Calculated properties

## (10-11) μ-phase Ta$_7$Ni$_6$ surface, thickness t = 4.2 Å
r2SCAN+rVV10 results
work function: 4.39 eV

## 2H beta-GaSe, $\mathrm{Na_{Se}}$, 1 in every 16 substituted
rVV10 results
remark: doubtful: the moment doesn't fit the electron count, so bands are partly filled on this k-mesh
net spin moment of the cell: 0.778 μB
largest spin moment on one atom: 0.064 μB

## Ba$_9$LaAu$_4$Bi$_2$ (No. 12), intermediate pair
r2SCAN results
remark: doubtful
interaction energy of the pair (negative for attraction): 0.020 eV

## MgCd5Te6 (P2), Bi substituting for Cd (site 3 of 3), 1 in 10
LDA results
remark: doubtful: it includes the strain energy of another functional's geometry
substitution energy: 1.79 eV

## (11-20) Sc$_4$Pd$_2$AuIn surface (No. 166), thickness t = 11.8 Å
r2SCAN results
surface energy: 1.17 J/m²

## Ta$_2$Mo$_9$ (No. 2)
PBEsol results
remark: doubtful: it relaxed to a cell whose proportions differ from the given one's by over 8%
lowest optical phonon at the zone centre (negative if imaginary): 110.3 cm⁻¹

## Sr$_5$MgSn$_2$O (No. 8)
PBEsol results
volume: 29.3 Å³ per atom

## Ba2As, (100) film, about 10 Å thick
LDA results
density of states within about 0.2 eV of the Fermi level: 0.692 states/eV per atom

## ZnSiO$_3$ ilmenite, $\mathrm{Ge_{Si}}$, 12.5% Ge-doped
HSE06 results
computed widest gap near the Fermi level: 5.700 eV
computed gap between filled and empty levels: 5.700 eV

## Rb4KNaSb2 (P-6m2), As substituting for Sb (next to 3 K and 8 Rb), 1 in 8
MS0 results
remark: doubtful: it includes the strain energy of another functional's geometry
substitution energy: 0.28 eV

## Ta$_5$VCN$_5$ (No. 156)
r2SCAN results
lattice constant a: 2.930 Å
lattice constant c: 17.02 Å

## Cd$_2$AlIn$_3$O$_8$ (No. 166)
PBEsol+D3 results
computed band gap: 1.19 eV

## NbSiSe (P4/nmm)
r2SCAN+D3(BJ) results
lattice constant a: 3.421 Å
lattice constant c: 9.335 Å
density: 6.078 g/cm³
mean distance to the nearest neighbour: 2.583 Å
mean spacing of the layers: 9.335 Å

## In3GaAl4N6P2 (Cm)
PET-OMAD-S (machine-learned potential) results
shear modulus (Hill average): 64.49 GPa
Young's modulus (Hill average): 166.7 GPa
highest zone-centre vibration of the computed cell: 632.6 cm⁻¹
energy of mixing from Ga2Al2N3P and In2Al2N3P in the Cmm2 structure: 14.77 meV/atom
Poisson's ratio (Hill average): 0.292
Vickers hardness (empirical estimate): 9.739 GPa

## Ba$_2$La$_2$ZnW$_2$O$_{12}$ (No. 148), $\mathrm{La_{i}}^{0}$, relative to the pure elements, supercell of 38 atoms
r2SCAN+D3(BJ) results
remark: doubtful: it includes the strain energy of another functional's geometry
defect formation energy: 2.16 eV

## CoPS (No. 31)
r2SCAN results
computed widest gap near the Fermi level: 0.378 eV
computed gap between filled and empty levels: 0.378 eV
experiment: CoPS (pyrite-type derivative, tetragonal): band gap = 0.4 eV (298 K)

## (001) VSi$_2$O$_6$ surface (No. 15), thickness t = 5.0 Å
HSE06 results
electron affinity: 4.54 eV

## Sc$_2$HfZr$_4$Ti (No. 123)
HSE06 results
density of states within about 0.4 eV of the Fermi level: 1.131 states/eV per atom

## alpha-NiMoO$_4$, $\mathrm{Pd_{Ni}}$ (site 2 of 2), 1 in every 4 substituted
r2SCAN+rVV10 results
computed widest gap near the Fermi level: 1.025 eV
computed gap between filled and empty levels: 1.025 eV
experiment: undoped NiMoO4 (C2/m): band gap = 2.0 eV

## IrCo$_{11}$ (No. 187), $\mathrm{Rh_{Co}}$ (site 3 of 6), 9.09% Rh-doped
r2SCAN results
density of states within about 0.4 eV of the Fermi level: 0.859 states/eV per atom
spin polarisation near the Fermi level: -55.28 %
net spin moment of the cell: 18.82 μB
largest spin moment on one atom: 1.919 μB

## HfCrAl4 (Pmma)
PBEsol results
bulk modulus: 111 GPa

## Ba$_2$ZnAl (No. 160), $\mathrm{Ga_{Al}}$, 1 in every 7 substituted
vdW-DF2 results
density of states within about 0.4 eV of the Fermi level: 1.165 states/eV per atom

## Ca$_4$SnTe$_5$ (No. 139)
HSE06 results
remark: doubtful: the k-mesh, or the interpolation on it, may be too coarse
onset of strong absorption (10 per μm): 2.079 eV
reflectance at 589 nm: 43.93 %
refractive index at 589 nm: 4.836
extinction coefficient at 589 nm: 0.665

## Cu7In6 (R-3m), (10-11) surface, 8.9 Å film
AM05 results
work function: 3.98 eV